Within PBEsol, Ti2CN (P4/mmm) is found to have a N(E) within ~0.2 eV of EF of 0.309 states/eV per atom and an average electron speed at the Fermi level of 6.064 10⁵ m/s.
A sheet of NbS4Sn was studied in PBE, where its N(E) within ~0.2 eV of EF equals 0.453 states/eV per atom.
LuTe (P63/mmc) was studied in PW91, where its N(E) within ~0.2 eV of EF equals 0.826 states/eV per atom and its average electron speed at the Fermi level equals 3.888 10⁵ m/s.
Within LDA, L12 GaPt3 (No. 221) (on the lattice of Pt3Al) is found to have a N(E) within ~0.2 eV of EF of 0.602 states/eV per atom and an average electron speed at the Fermi level of 3.608 10⁵ m/s.
Within PBE, Ni3Pd (No. 225) (at 6 GPa) is found to have a N(E) within ~0.2 eV of EF of 1.497 states/eV per atom, an average electron speed at the Fermi level of 2.515 10⁵ m/s, a spin polarization around the Fermi energy of -61.42 % and a highest spin magnetic moment among all atomic sites of 0.637 μB.
Within r²SCAN, C5SiSn2 (No. 160) is found to have a N(E) within ~0.2 eV of EF of 0.055 states/eV per atom.
HTT lanthanum copper oxide was studied in PBE, where its N(E) within ~0.2 eV of EF equals 0.181 states/eV per atom.
Within PBE, HfN4Nb2V (No. 10) (-1.6% biaxial strain in the (100) plane) is found to have a N(E) within ~0.2 eV of EF of 0.529 states/eV per atom, an E_strained − E_unstrained of 7.172 meV atom⁻¹ and a ⟨σ∥⟩ (tension positive) of -6.742 GPa.
FeNiPt (No. 156) (+2% biaxial strain in the (0001) plane) was studied in PW91, where its N(E) within ~0.2 eV of EF equals 0.997 states/eV per atom, its average electron speed at the Fermi level equals 3.535 10⁵ m/s, its spin polarization around the Fermi energy equals -61.34 %, its highest spin magnetic moment among all atomic sites equals 2.843 μB, its E_strained − E_unstrained equals 11.87 meV atom⁻¹ and its ⟨σ∥⟩ (tension positive) equals 6.951 GPa.
Ru2B3 (P63/mmc) (+2% biaxial strain in the (10-10) plane) was studied in PW91, where its N(E) within ~0.2 eV of EF equals 0.232 states/eV per atom.
Within PBE, Cu5Ni3 (No. 10) (remark: doubtful) is found to have a N(E) within ~0.2 eV of EF of 0.861 states/eV per atom.
N4Nb3Ru (No. 156) (+1.5% biaxial strain in the (0001) plane, other dimensions held) was studied in PBE, where its N(E) within ~0.2 eV of EF equals 0.451 states/eV per atom.
Co5Cu (No. 164) (+1.6% biaxial strain in the (0001) plane) was studied in PBE, where its N(E) within ~0.2 eV of EF equals 1.083 states/eV per atom, its spin polarization around the Fermi energy equals -70.62 %, its highest spin magnetic moment among all atomic sites equals 1.681 μB and its ⟨σ∥⟩ (tension positive) equals 6.120 GPa.
CGe3 (No. 156) was studied in r²SCAN, where its N(E) within ~0.2 eV of EF equals 0.108 states/eV per atom.
SSeW (No. 10) (on the lattice of CrSSe) was studied in TPSS, where its N(E) within ~0.2 eV of EF equals 0.317 states/eV per atom.
MnPd4 (No. 139) was studied in PBE, where its N(E) within ~0.2 eV of EF equals 1.156 states/eV per atom, its spin polarization around the Fermi energy equals 19.43 % and its highest spin magnetic moment among all atomic sites equals 3.826 μB.
Within LDA, ReS4Ti (No. 187) is found to have a N(E) within ~0.2 eV of EF of 0.783 states/eV per atom.
Within PBE, La2NiSb4Zn (No. 115) is found to have a N(E) within ~0.2 eV of EF of 0.346 states/eV per atom.
Within PBE+D3(BJ), Au2GeNa2Pb (No. 8) (+4.5% biaxial strain in the (001) plane, other dimensions held) is found to have a N(E) within ~0.2 eV of EF of 0.288 states/eV per atom.
Within PBE, C3Si3Sn2Ti2 (No. 156) is found to have a N(E) within ~0.2 eV of EF of 0.539 states/eV per atom, a spin polarization around the Fermi energy of 14.49 % and a highest spin magnetic moment among all atomic sites of 0.310 μB.
ordered Ba0.5Ca0.5PdSi (No. 25) was studied in PBEsol, where its N(E) within ~0.2 eV of EF equals 0.779 states/eV per atom.
Within PBE, hafnium mononitride (HfN) (No. 186) (at 5 GPa) is found to have a N(E) within ~0.2 eV of EF of 0.673 states/eV per atom.
Within MS2, NbO4Ti (No. 65) is found to have a N(E) within ~0.2 eV of EF of 0.543 states/eV per atom.
CuO4Sn2Zn (No. 99) was studied in LDA (remark: doubtful), where its N(E) within ~0.2 eV of EF equals 0.309 states/eV per atom.